α-cristobalite SiO2 (101) with silanol number αOH = 4.9 nm⁻² (single silanols), surface O atom (bonded to Si; 2.8 Å below the adsorbate-free surface's top heavy atom) beside adsorbed atomic F, adsorbed at an areal density of 0.61/nm² | r²SCAN ΔSCF on r²SCAN+rVV10 geometries (remark: its lab check passed, but had no case like this; at best metastable, as a reacted form is lower; a bond of the surface opens; about the mean of a spin-split line) | initial-state contribution to the substrate-referenced oxygen 1s binding-energy shift 0.64 eV